DFT results

[ωB97M-V//ωB97X-D3(BJ)] the gas-phase dissociation HfF3(NH3)⁺ → HfF3⁺ + NH3 (remark: not checked against measurements): dissociation energy at 0 K = 3.10 eV
[unimolecular rate theory on ωB97M(2)//PBE0-D3(BJ)] gaseous CH3CH2CH2N(CH3)CH3, 10 Pa in 100 Pa N₂ (remark: the same calculation in ωB97M-V missed its lab check on main-group rates): log10 of an upper bound on the total one-step unimolecular decomposition rate in s⁻¹ (100 °C) = -25.8, log10 of an upper bound on the total one-step unimolecular decomposition rate in s⁻¹ (200 °C) = -16.1, log10 of an upper bound on the total one-step unimolecular decomposition rate in s⁻¹ (300 °C) = -9.7, log10 of an upper bound on the total one-step unimolecular decomposition rate in s⁻¹ (400 °C) = -5.1, temperature at which an upper bound on the total one-step unimolecular decomposition rate reaches 0.01 s⁻¹ = 490 °C